{"formula": "beta-Ga2O3", "sg": "C2/m", "case": "Rh on Ga's site, charge 0, on the Ga site with 6 O at 1.94 to 2.07 Å", "xc": "r2SCAN", "remark": "such values missed their lab check, which had only other elements", "initial-state Ga 2p binding-energy shift from the perfect crystal (mean over 2 atoms 3.1 Å from the defect's centre, the lower in value of 2 sorts there) [eV]": -0.06, "initial-state Ga 2p binding-energy shift from the perfect crystal (mean over 2 atoms 3.1 Å from the defect's centre, the higher in value of 2 sorts there) [eV]": 0.01, "initial-state Ga 2p binding-energy shift from the perfect crystal (one atom 3.3 Å from the defect's centre) [eV]": 0.01, "initial-state Ga 2p binding-energy shift from the perfect crystal (mean over 2 atoms 3.4 Å from the defect's centre, the lower in value of 2 sorts there) [eV]": -0.08, "initial-state Ga 2p binding-energy shift from the perfect crystal (mean over 2 atoms 3.4 Å from the defect's centre, the higher in value of 2 sorts there) [eV]": -0.01}